Calculated properties

When the reaction OH* + MeSO3H → O3SMe* + H2O (MeSO3H = methanesulfonic acid) on a-SiO$_{2}$ (4.1 OH/nm²) (in-plane cell area 1.45 nm², pressure of the gas 10 Pa) is calculated with transition-state theory on optB88-vdW//r²SCAN+rVV10 (remark: r2SCAN+rVV10 missed its lab check on sticking probabilities; one patch of a glass that a learned potential made; the slab has a lower form), the activation energy for reaction out of the adsorbed state from the Arrhenius equation at 250 °C is 0.70 eV, the log10 of the forward rate constant from the adsorbed state (s⁻¹) at 250 °C is 4.2, the log10(k$_{rev}$/s⁻¹) at 250 °C is 8.4 and the log10 of the reactive sticking coefficient at 250 °C is -1.8. When a Zn atom (neighbours O at 1.92, 2.01 and 2.10 Å; H at 1.74 Å; nearest metal Zn at 2.91 Å; 1.74 Å from the defect) at an O vacancy holding one H (charge 0; as H on metal; the missing O was bonded to 2 In and 2 Zn; nearest metals In at 1.8 Å, In at 2.2 Å, Zn at 2.3 Å, Zn at 2.5 Å and Ga at 4.0 Å) in low-density amorphous InGaZnO$_{4}$ (5.24 g/cm³) is calculated with LAK on r²SCAN geometries (remark: not checked against measurements; a learned potential made the glass; the isotropic part lacks core polarization; this form is never the stable one in HSE06), the ⁶⁷Zn isotropic hyperfine parameter A$_{iso}$ is 36.6 MHz, the principal ⁶⁷Zn hyperfine coupling constant of smallest magnitude is 33.0 MHz, the principal value of A(⁶⁷Zn) with the second-largest magnitude is 34.0 MHz and the ⁶⁷Zn hyperfine principal value (largest in magnitude) is 42.6 MHz. When the elementary step CHCHCCHCHO* + O* → CCHCCHCHO* + OH* on Ru(0001) is calculated with harmonic transition-state theory on rev-vdW-DF2 (remark: this method missed its lab check on barriers), the log10(k$_{f}$/s⁻¹) at 200 °C, per site at unit coverages is -1.3, the log10(k$_{f}$/s⁻¹) at 300 °C, per site at unit coverages is 1.3, the log10(k$_{f}$/s⁻¹) at 400 °C, per site at unit coverages is 3.1 and the log10 of the reverse rate constant in s⁻¹ at 300 °C, per site at unit coverages is 5.2. We ran transition-state theory on r²SCAN+rVV10 on the reaction [C5H9O2]* + HfCl4 → Cl* + [C5H9O2]HfCl3 at a full inhibitor layer of pivalic acid (bound by tBuCOOH + NH2* → C5H9O2* + NH3; 3.4 per nm²) on amorphous Si3N4 with 4.3 NH2 and 4.3 NH per nm² (1.16 nm² cell, gas at 10 Pa) (remark: not checked against measurements; from a constrained structure, not a true saddle; its edge-sharing tetrahedra may be unusually reactive; one patch of a glass that a learned potential made; the slab has a lower form; with estimated vibrations) and found that its log10(ν / s⁻¹) of the reaction out of the adsorbed state at 250 °C is 10.8 and its log10 of the forward rate constant from the adsorbed state (s⁻¹) at 250 °C is -24.7. We ran r²SCAN+rVV10 on the antipolar Pbca phase of HfO$_{2}$ with Ni substituted on 9.38% of the cation sites and 4.69% of the O sites vacant for charge compensation (zero external stress, random alloy modelled by one Hf$_{29}$Ni$_{3}$O$_{61}$ SQS) (remark: not checked against measurements; an electronic state is unsure) and found that its energy difference from the polar Pca2_1 phase, E − E(Pca2_1) is -10.8 meV per formula unit. We ran LAK with a full core hole on r²SCAN geometries on an O atom (neighbours Ga at 1.82 Å (which has 4 O), Ga at 1.91 Å (5 O), Ga at 1.93 Å (5 O); 2.64 Å from the defect) at an O vacancy (charge +2; the missing O was bonded to 3 Ga; nearest metals Ga at 2.6 Å, Ga at 2.8 Å, Ga at 2.8 Å, Ga at 3.0 Å and Ga at 3.2 Å) in amorphous Ga$_{2}$O$_{3}$ (broadened by 1 eV, energy scale aligned to the experimental peak of ZnO) (remark: such values missed their lab check; a learned potential made the glass) and found that its O K-edge onset energy (σ = 0.25 Mb) is 532.66 eV, its intensity-weighted mean energy of the O K-edge absorption (528–548 eV) is 538.88 eV, its energy position of peak 1 of 3 in the O K-edge X-ray absorption near-edge structure is 534.7 eV, its energy of the 2nd of 3 peaks in the O K-edge XANES is 538.2 eV and its oxygen K-edge NEXAFS peak position (3rd peak out of 3) is 544.8 eV. When CHOH on O-precovered Mo(110) (10.7 O/nm²) (surface cell area 1.12 nm²) is calculated with RPBE//rev-vdW-DF2 (remark: the same calculation in rev-vdW-DF2 missed its lab check on clean surfaces; an adsorbed state may be short-lived; the layer has a lower arrangement that the search missed), the ΔE$_{ads}$ relative to the clean surface (positive = weaker adsorption) is 0.39 eV. When parkerite-type Bi$_{2}$Ni$_{3}$Se$_{2}$ (r2SCAN-optimized geometry, lattice parameters a > b > c) is calculated with PBEsol + Boltzmann transport with a constant relaxation time (remark: the same calculation in r2SCAN missed its lab check on Hall coefficients for a constant mean free path), the direction-averaged ordinary low-field Hall coefficient R$_{H}$ at 295 K (negative for electrons) is 3.18 ×10⁻¹⁰ m³/C. We ran HSE06 on the point defect $\mathrm{O_{i}}$ in monoclinic HfO$_{2}$ (P2$_{1}$/c) (lowest-energy structure taken separately for each charge) (remark: not checked against measurements) and found that its relaxation volume in charge state 0 is 3.2 Å3, its slope of the defect formation energy versus biaxial strain in the (001) plane (tensile positive) for charge state 0 is -38 meV/% and its strain derivative of the defect formation energy under uniaxial tension along [100], charge state 0 is -2 meV/%. When the SbCl + Br⁺ + 2e⁻ channel in the electron ionization of gas-phase SbClBr is calculated with B2GP-PLYP-D3(BJ)//ωB97X-D3(BJ) (remark: not checked against measurements), the thermochemical threshold E$_{th}$(0 K) is 14.35 eV. We ran rev-vdW-DF2//r²SCAN+rVV10 on MeNH2 adsorbed on Si(100)-(2×1), with one OH and one H on each dimer, and every OH on the same side of the row (adsorbed as the whole molecule, 0.85 per square nanometre) (remark: not checked against measurements) and found that its adsorption energy, defined as E(adsorbate/surface) − E(surface) − E(free adsorbate) is -0.80 eV. We ran r²SCAN+rVV10 on the antipolar Pbca phase of HfO$_{2}$ with 6.25% of the cations replaced by Al, another 3.12% by Ti and 1.56% of the O atoms removed for charge compensation (zero external stress, random alloy modelled by one Hf$_{29}$Al$_{2}$TiO$_{63}$ SQS) (remark: not checked against measurements) and found that its shortest axis of the pseudocubic unit cell is 4.971 angstrom, its middle pseudocubic lattice parameter is 5.016 angstrom and its longest pseudocubic lattice constant is 5.187 angstrom. We ran ωB97M-V//ωB97X-D3(BJ) on the gas-phase dissociative electron attachment e⁻ + Ir(MeCp) → Ir + MeCp⁻ (remark: not checked against measurements; includes a large, rough spin-orbit shift) and found that its thermochemical threshold E$_{th}$(0 K) is 1.22 eV. When the $\mathrm{N_{As}}$–$\mathrm{H_{i}}$ center in zinc-blende GaAs (F$\bar{4}$3m) (lowest-energy structure taken separately for each charge) is calculated with DD-r²SCAN, the ΔV$_{rel}$ (q = +1, E$_{F}$ = E$_{V}$) is -8.6 Å3, the relaxation volume of the defect with charge +1, electron chemical potential at the CBM is 9.5 Å3, the biaxial strain coefficient of the formation energy ((001) plane, tensile strain positive) in charge state +1, Fermi energy at the valence-band maximum is 46 meV/%, the strain derivative of the defect formation energy for uniaxial stress along [110] (tensile strain positive), charge state +1, E$_{F}$ at the VBM, minimum over defect orientations is -16 meV/% and the max. dE_f/dε over orientations (uniaxial stress ∥ [110], tensile ε > 0, q = +1, E$_{F}$ = E$_{VBM}$) is 61 meV/%. We ran scalar-relativistic r²SCAN on a neutral Ne atom interacting with a neutral Cs atom in vacuum (positive sign corresponds to δ+ on Cs, lowest electronic state obtained) (remark: the basis may hold a barely bound electron too tightly) and found that its net electric dipole at a pair distance of 0.35 Å is 0.87 D. We ran r²SCAN on r²SCAN+rVV10 geometries on an I atom (no bond to the surface; accepting 3 H bonds from O) of reacted HI (split into I (with no bond to the surface) and H (on O)) on a-Al$_{2}$O$_{3}$ (7.2 OH/nm²) (areal coverage of 0.90 per square nanometer) (remark: one small patch, and a learned potential made the glass; the surface is metastable, as it has a lower form; other products may be lower) and found that its ground-state QTAIM charge of I is -0.68 e, its Bader atomic charge q(I) in the core-hole final state, hole charge counted is 0.10 e and its extra electrons in the adsorbate's Bader volumes with the core hole relative to the ground state (overestimate of charge transfer) is 0.23.